Calculated properties

According to PBEsol+DMFT, tetragonal ordered Zr₀.₅Ti₃.₅AuAg (I4mm) (+1.5% isotropic strain within the (001) plane) has a largest paramagnetic-state d-shell local moment at long times of 0.104 Bohr magnetons, a largest instantaneous d-shell moment m_inst of 1.679 Bohr magnetons and a quasiparticle mass enhancement of 1.143.
At the PBEsol+DMFT level, tetragonal Pt₆IrMn (I4/mmm) (under biaxial strain of +2.4% in the (001) plane, other dimensions fixed) shows a largest paramagnetic-state d-shell local moment at long times of 4.347 Bohr magnetons and a largest instantaneous d-shell moment m_inst of 4.412 Bohr magnetons.
At the PBEsol+DMFT level, cubic Cu₃V (Fm3̄m) shows a largest paramagnetic-state d-shell local moment at long times of 1.498 Bohr magnetons, a largest instantaneous d-shell moment m_inst of 2.514 Bohr magnetons and a quasiparticle mass enhancement of 2.292.
According to PBEsol+DMFT, orthorhombic CuSrSe₂ (Cmcm) (-2.4% isotropic strain within the (001) plane) has a largest paramagnetic-state d-shell local moment at long times of 0.000 Bohr magnetons, a largest instantaneous d-shell moment m_inst of 0.428 Bohr magnetons and a quasiparticle mass enhancement of 1.006.
According to PBEsol+DMFT, Ir7Ni (Fm-3m) (-1.5% uniaxial strain along [110]) has a largest paramagnetic-state d-shell local moment at long times of 0.318 Bohr magnetons, a largest instantaneous d-shell moment m_inst of 1.036 Bohr magnetons and a quasiparticle mass enhancement of 1.189.
At the PBEsol+DMFT level, orthorhombic BiVLuO (Pmma) shows a largest paramagnetic-state d-shell local moment at long times of 3.030 Bohr magnetons and a largest instantaneous d-shell moment m_inst of 3.210 Bohr magnetons.
According to PBEsol+DMFT, monoclinic ordered BaMnRhAs₁.₅P₀.₅ (C2) (at p = 4.5 GPa) has a largest paramagnetic-state d-shell local moment at long times of 1.092 Bohr magnetons, a largest instantaneous d-shell moment m_inst of 2.297 Bohr magnetons and a quasiparticle mass enhancement of 1.919.
At the PBEsol+DMFT level, NiCrF5 (C2/c) shows a largest paramagnetic-state d-shell local moment at long times of 2.938 Bohr magnetons and a largest instantaneous d-shell moment m_inst of 3.023 Bohr magnetons.
At the PBEsol+DMFT level, Y2CoNi4Si3 (P-4m2) (+2% uniaxial strain along [100]) shows a largest paramagnetic-state d-shell local moment at long times of 1.250 Bohr magnetons, a largest instantaneous d-shell moment m_inst of 1.722 Bohr magnetons and a quasiparticle mass enhancement of 2.763.
According to PBEsol+DMFT, Zr3Co2Ga3 (P-62m) has a largest paramagnetic-state d-shell local moment at long times of 0.125 Bohr magnetons, a largest instantaneous d-shell moment m_inst of 1.430 Bohr magnetons and a quasiparticle mass enhancement of 1.146.
At the PBEsol+DMFT level, tetragonal Al₅Co₄Mn (P4/mmm) shows a largest paramagnetic-state d-shell local moment at long times of 1.994 Bohr magnetons and a largest instantaneous d-shell moment m_inst of 2.594 Bohr magnetons.
According to PBEsol+DMFT, monoclinic Cu₂Ag₃Ni₂ (C2/m) has a largest paramagnetic-state d-shell local moment at long times of 0.265 Bohr magnetons, a largest instantaneous d-shell moment m_inst of 0.980 Bohr magnetons and a quasiparticle mass enhancement of 1.813.
At the PBEsol+DMFT level, Ba3Nb2SnO9 (P-3m1) (-1% biaxial strain in the (10-10) plane) shows a largest paramagnetic-state d-shell local moment at long times of 0.392 Bohr magnetons, a largest instantaneous d-shell moment m_inst of 1.499 Bohr magnetons and a quasiparticle mass enhancement of 1.408.
At the PBEsol+DMFT level, tetragonal Al₃Co₄Si (P4/mmm) (at p = 10 GPa) shows a largest paramagnetic-state d-shell local moment at long times of 0.226 Bohr magnetons, a largest instantaneous d-shell moment m_inst of 1.308 Bohr magnetons and a quasiparticle mass enhancement of 1.447.
According to PBEsol+DMFT, tetragonal Ni₄MnGe₆ (I4̄2m) has a largest paramagnetic-state d-shell local moment at long times of 3.776 Bohr magnetons and a largest instantaneous d-shell moment m_inst of 3.883 Bohr magnetons.
At the PBEsol+DMFT level, cubic TiMnF₆ (Fm3̄m) (-0.5% isotropic strain within the (111) plane) shows a largest paramagnetic-state d-shell local moment at long times of 4.892 Bohr magnetons and a largest instantaneous d-shell moment m_inst of 4.903 Bohr magnetons.
According to PBEsol+DMFT, Fe3Pd3Pt2Ni2 (Pm) has a largest paramagnetic-state d-shell local moment at long times of 2.751 Bohr magnetons and a largest instantaneous d-shell moment m_inst of 2.907 Bohr magnetons.
At the PBEsol+DMFT level, tetragonal Ni₁₀RhCo (I4/mmm) ([001]–[110] shear strain: +2.25%) shows a largest paramagnetic-state d-shell local moment at long times of 1.136 Bohr magnetons, a largest instantaneous d-shell moment m_inst of 1.730 Bohr magnetons and a quasiparticle mass enhancement of 2.257.
At the PBEsol+DMFT level, orthorhombic FeMn (Pmma) shows a largest paramagnetic-state d-shell local moment at long times of 0.314 Bohr magnetons, a largest instantaneous d-shell moment m_inst of 2.053 Bohr magnetons and a quasiparticle mass enhancement of 1.483.
According to PBEsol+DMFT, trigonal Co₂IrZr₃ (P3̄m1) (remark: not the ground state) has a largest paramagnetic-state d-shell local moment at long times of 0.765 Bohr magnetons, a largest instantaneous d-shell moment m_inst of 1.551 Bohr magnetons and a quasiparticle mass enhancement of 1.808.
At the PBEsol+DMFT level, MoMnSe4 (C2/m) (on the lattice of CrMnSe4) shows a largest paramagnetic-state d-shell local moment at long times of 3.104 Bohr magnetons and a largest instantaneous d-shell moment m_inst of 3.361 Bohr magnetons.
According to PBEsol+DMFT, Fe4Ir (I4/m) (-1.2% biaxial strain in the (100) plane) has a largest paramagnetic-state d-shell local moment at long times of 1.927 Bohr magnetons and a largest instantaneous d-shell moment m_inst of 2.416 Bohr magnetons.
At the PBEsol+DMFT level, tetragonal Ti₂LaB₂ (I4/mmm) shows a largest paramagnetic-state d-shell local moment at long times of 0.187 Bohr magnetons, a largest instantaneous d-shell moment m_inst of 1.578 Bohr magnetons and a quasiparticle mass enhancement of 1.173.
According to PBEsol+DMFT, orthorhombic NbNa₃Se₂Te₂ (Fmm2) has a largest paramagnetic-state d-shell local moment at long times of 0.032 Bohr magnetons and a largest instantaneous d-shell moment m_inst of 1.684 Bohr magnetons.
According to PBEsol+DMFT, orthorhombic Tl₂Fe₃B₂ (Cmmm) has a largest paramagnetic-state d-shell local moment at long times of 2.537 Bohr magnetons and a largest instantaneous d-shell moment m_inst of 2.710 Bohr magnetons.
According to PBEsol+DMFT, tetragonal AlCoIrMn (P4₂/mmc) has a largest paramagnetic-state d-shell local moment at long times of 3.414 Bohr magnetons and a largest instantaneous d-shell moment m_inst of 3.607 Bohr magnetons.
According to PBEsol+DMFT, cubic CoRb₃H₆ (Fm3̄m) (+1.2% isotropic strain within the (111) plane) has a largest paramagnetic-state d-shell local moment at long times of 0.000 Bohr magnetons and a largest instantaneous d-shell moment m_inst of 1.187 Bohr magnetons.
At the PBEsol+DMFT level, Cs2KTiF6 (Fm-3m) (-0.75% biaxial strain in the (111) plane) shows a largest paramagnetic-state d-shell local moment at long times of 0.983 Bohr magnetons and a largest instantaneous d-shell moment m_inst of 1.211 Bohr magnetons.
According to PBEsol+DMFT, tetragonal Nb₂NiLaO₇Cl (P4/mmm) has a largest paramagnetic-state d-shell local moment at long times of 1.887 Bohr magnetons and a largest instantaneous d-shell moment m_inst of 1.925 Bohr magnetons.
According to PBEsol+DMFT, orthorhombic MnZnO₃ (Cmcm) has a largest paramagnetic-state d-shell local moment at long times of 2.841 Bohr magnetons and a largest instantaneous d-shell moment m_inst of 3.049 Bohr magnetons.
At the PBEsol+DMFT level, TiAlSe3 (Pnma) shows a largest paramagnetic-state d-shell local moment at long times of 0.863 Bohr magnetons, a largest instantaneous d-shell moment m_inst of 1.579 Bohr magnetons and a quasiparticle mass enhancement of 2.251.
According to PBEsol+DMFT, trigonal NiPt₂Rh₃ (P3m1) (remark: not the ground state) has a largest paramagnetic-state d-shell local moment at long times of 0.388 Bohr magnetons, a largest instantaneous d-shell moment m_inst of 1.331 Bohr magnetons and a quasiparticle mass enhancement of 1.420.